Within PBE0-D3(BJ)//ωB97X-D3(BJ), the gas-phase dissociation InCl3(NMe3) → InCl2(NMe3) + Cl (remark: not checked against measurements) is found to have a bond dissociation energy at 0 K of 4.01 eV.
a free-standing Hf0.5Zr0.5O2 slab (parent phase: polar orthorhombic Pca21, orientation: (101), cation layers: 8) (P along c, Hf and Zr ordered on alternate planes, F⁻ adsorption on the positive side and F-for-O substitution on the negative side, 1 of each per 37 Å²) was studied in r²SCAN+rVV10 (remark: not checked against measurements; the k-mesh can miss a band edge), where its ionisation energy (polarization's positive face) equals 6.93 eV, its ionisation energy (polarization's negative face) equals 7.44 eV, its electron affinity (polarization's positive face) equals 2.76 eV, its electron affinity (polarization's negative face) equals 3.27 eV and its calculated band gap (counting any surface states) equals 4.17 eV.
A substrate-free layer, 2.27 nm thick, parallel to the (110) plane of WSi2 (space group I4/mmm, #139) (10-atomic-layer film with current flowing along [1-10] at 300 K) was studied in RPBE on rescaled r²SCAN geometries (remark: not checked against measurements), where its ballistic conductance per width equals 9.30 G₀/nm, its ballistic conductance per cross-sectional area equals 0.314 ×10¹⁵ S/m², its ratio to the bulk's ballistic conductance per area equals 2.36 and its ratio to the bulk's conductivity (at the same constant relaxation time) equals 1.20.
Within r²SCAN-D4//ωB97X-D3(BJ), the electron-attachment-induced fragmentation of vapor-phase SiF2Cl2 into SiF2Cl⁻ and neutral Cl (remark: not checked against measurements) is found to have a thermochemical threshold energy at 0 K of 2.41 eV.
A Si atom (bonded to 2 O at 1.59 to 1.62 Å and 2 N at 1.73 Å; bonded to the added O; 3.5 Å into the amorphous Si2N2O from the interface) at a Si dangling bond (backed by two N and one O) with added OH (charge 0; 3.9 Å into the amorphous Si2N2O from the interface) in a stack of Si2N2O on Si(001) was studied in HSE06 ΔSCF (remark: atoms' shifts narrowly missed their lab check; one small model of the interface; the frozen core made Si's shifts 12% too large in test molecules), where its core-level Si 2p binding-energy shift (relative to the same atom without the defect) equals 0.24 eV.
An O atom (bonded to 3 In and 1 Ga; 3.19 Å from the defect) at interstitial H (charge -1; as H on metal; nearest metals Ga at 1.7 Å, In at 2.0 Å, In at 2.4 Å, In at 3.2 Å and Ga at 3.4 Å) in low-density amorphous structure of InGaZnO4 at 4.75 grams per cubic centimetre was studied in HSE06 on r²SCAN geometries (remark: such values missed their lab check; a learned potential made the glass; usually not the lowest form at this charge), where its quadrupole coupling C_Q of ¹⁷O equals -2.89 MHz.
an isolated pair of neutral He and Fe atoms (lowest electronic state found, relative to the separate atoms) was studied in scalar-relativistic PBE0 (remark: not checked against measurements), where its interaction energy (2 Å apart) equals 0.556 eV, its interaction energy (2.2 Å apart) equals 0.387 eV, its interaction energy (2.4 Å apart) equals 0.260 eV, its interaction energy (2.6 Å apart) equals 0.163 eV, its interaction energy (2.8 Å apart) equals 0.097 eV and its interaction energy (3 Å apart) equals 0.056 eV.
a single gas-phase pair of neutral In and Ba atoms (lowest state found, V(r)/(Z_1Z_2e²/4πε_0r)) was studied in scalar-relativistic r²SCAN (remark: not checked against measurements), where its screening function (0.8 Å apart) equals 0.0153, its screening function (0.9 Å apart) equals 0.0109, its screening function (1 Å apart) equals 0.00770, its screening function (1.1 Å apart) equals 0.00551, its screening function (1.2 Å apart) equals 0.00401 and its screening function (1.3 Å apart) equals 0.00298.